Computed values

According to PBEsol, orthorhombic HfNbW2O8 (Pmmm) (remark: doubtful: the cell and its end members may not have kept one structure) has an energy of mixing from HfNb3O8 and HfW3O8 in the Pmmm structure of 15.15 meV/atom.